Ni5Mn (Cmmm, No. 65)
functional: MEAM (force field)
lowest optical phonon at the zone centre (negative if imaginary): 181.2 cm⁻¹

Al4SnFe7 (P-3m1, No. 164)
functional: MACE-MPA-0 (machine-learned potential)
lowest optical phonon at the zone centre (negative if imaginary): 83.27 cm⁻¹

Pd4NdCa3 (P4/mmm, No. 123)
functional: MACE-MPA-0 (machine-learned potential)
lowest optical phonon at the zone centre (negative if imaginary): 39.64 cm⁻¹

BiMnLi (P4/nmm, No. 129)
functional: DFT-PBEsol
remark: not the ground state
lowest optical phonon at the zone centre (negative if imaginary): 33.06 cm⁻¹

Mn4WHf (P-3m1, No. 164)
functional: DFT-PBEsol
lowest optical phonon at the zone centre (negative if imaginary): 76.58 cm⁻¹

Al11InO17 (P63/mmc, No. 194), (10-10) plane strained biaxially by +2%
functional: DFT-PBEsol
lowest optical phonon at the zone centre (negative if imaginary): 32.96 cm⁻¹
mean electronic relative permittivity: 3.272
long-wavelength refractive index (mean over directions): 1.809

Pt2BaSi (P63/mmc, No. 194)
functional: MACE-MPA-0 (machine-learned potential)
lowest optical phonon at the zone centre (negative if imaginary): 32.71 cm⁻¹

Sb2Te2Se (Immm, No. 71)
functional: MACE-MPA-0 (machine-learned potential)
lowest optical phonon at the zone centre (negative if imaginary): -69.64 cm⁻¹

Ba2OsN2 (I4/mmm)
functional: PET-OMat-S (machine-learned potential)
lowest optical phonon at the zone centre (negative if imaginary): 74.81 cm⁻¹

Cu2Ni3Pt (P-3m1, No. 164)
functional: PET-OMat-S (machine-learned potential)
lowest optical phonon at the zone centre (negative if imaginary): 85.39 cm⁻¹

C7H5F2NO (P21)
functional: rVV10
lowest optical phonon at the zone centre (negative if imaginary): 49.72 cm⁻¹

Al2WTi2 (C2/m, No. 12)
functional: DFT-HSE06
lowest optical phonon at the zone centre (negative if imaginary): 148.4 cm⁻¹

C4H12Br4CuN2 (C2/c), at 6 GPa
functional: r2SCAN+D3(BJ)
lowest optical phonon at the zone centre (negative if imaginary): 42.05 cm⁻¹

WV6Si (Pm-3, No. 200)
functional: DFT-PBEsol
lowest optical phonon at the zone centre (negative if imaginary): 141.1 cm⁻¹

GaRh2YGe (P4/nmm, No. 129)
functional: MACE-MPA-0 (machine-learned potential)
lowest optical phonon at the zone centre (negative if imaginary): 50.07 cm⁻¹

GaBN2 (P3m1)
functional: DFT (LDA)
lowest optical phonon at the zone centre (negative if imaginary): 265.9 cm⁻¹

PdZr (P4/nmm, No. 129)
functional: DFT-HSE06
lowest optical phonon at the zone centre (negative if imaginary): 109.1 cm⁻¹

Sr5La (P4/mmm)
functional: DFT-PBEsol
lowest optical phonon at the zone centre (negative if imaginary): 35.12 cm⁻¹

La4Pt3Zn (Pmm2)
functional: PET-OMat-S (machine-learned potential)
lowest optical phonon at the zone centre (negative if imaginary): 31.19 cm⁻¹

Co2NiSi2 (P3m1)
functional: MACE-MPA-0 (machine-learned potential)
lowest optical phonon at the zone centre (negative if imaginary): 87.18 cm⁻¹

Au6Si (P4/mmm, No. 123)
functional: BEEF-vdW
lowest optical phonon at the zone centre (negative if imaginary): 45.08 cm⁻¹

Ta2TiZrN4 (Pmm2, No. 25)
functional: PET-OMAD-S (machine-learned potential)
lowest optical phonon at the zone centre (negative if imaginary): 126.9 cm⁻¹

rutile NiF2 (P42/mnm)
functional: DFT-PBEsol
remark: doubtful
lowest optical phonon at the zone centre (negative if imaginary): 49.32 cm⁻¹

Al2CrTa3C2 (P3m1, No. 156)
functional: SevenNet-l3i5 (machine-learned potential)
lowest optical phonon at the zone centre (negative if imaginary): 48.69 cm⁻¹